DFT results

Ti2CoPdGe2 (Amm2, no. 38), Ir substitutional on Co (next to 4 Ge, 2 Pd and 6 Ti), 1 out of 6
functional: DFT-r2SCAN
density of states N(E) averaged over approximately EF ± 0.4 eV: 0.584 states/eV per atom
spin polarization around the Fermi energy: 2.18 %
total spin moment ms of the cell: 7.723 μB
largest single-site spin moment (m_max): 1.460 μB

TaPt (Pmma, no. 51)
functional: DFT-r2SCAN
density of states N(E) averaged over approximately EF ± 0.4 eV: 0.726 states/eV per atom

La5Ni5Cu2 (C2/m, no. 12), Ca substitutional on La (11-fold site), 1 out of 15
functional: r2SCAN+SOC
density of states N(E) averaged over approximately EF ± 0.4 eV: 0.657 states/eV per atom

Sc2ZrCo3 (P4/mmm, no. 123), Hf substitutional on Sc, 1 out of 8
functional: DFT-PBEsol
density of states N(E) averaged over approximately EF ± 0.4 eV: 0.723 states/eV per atom
spin polarization around the Fermi energy: 6.58 %
total spin moment ms of the cell: 3.977 μB
largest single-site spin moment (m_max): 0.564 μB

V2AlN (P63/mmc, no. 194), neutral vanadium-site vacancy, 32-site supercell
functional: r2SCAN+D3(BJ)-ATM
density of states N(E) averaged over approximately EF ± 0.4 eV: 0.590 states/eV per atom

PdAu7 (Fm-3m), Pt substituting for Pd, 1 in 4
functional: DFT-r2SCAN
density of states N(E) averaged over approximately EF ± 0.4 eV: 0.264 states/eV per atom

CaPd4Au8 (C2/m, no. 12), neutral O interstitial, 26-site supercell
functional: r2SCAN+rVV10
remark: doubtful
density of states N(E) averaged over approximately EF ± 0.4 eV: 0.353 states/eV per atom

Mo4Ge3Si5 (P4mm, no. 99)
functional: DFT-r2SCAN
density of states N(E) averaged over approximately EF ± 0.4 eV: 0.128 states/eV per atom

Pt4SSe5Te2 (P3m1, no. 156)
functional: r2SCAN+D3(BJ)
density of states N(E) averaged over approximately EF ± 0.4 eV: 0.289 states/eV per atom

La2ZnO2 (I4/mmm, no. 139)
functional: DFT-PBEsol
density of states N(E) averaged over approximately EF ± 0.4 eV: 0.572 states/eV per atom

Ti3Ru (Cmcm, no. 63)
functional: BEEF-vdW
density of states N(E) averaged over approximately EF ± 0.4 eV: 1.105 states/eV per atom

TaWCN (P-6m2, no. 187), neutral W-site vacancy (next to 6 C), 32-site supercell
functional: LAK
density of states N(E) averaged over approximately EF ± 0.4 eV: 0.201 states/eV per atom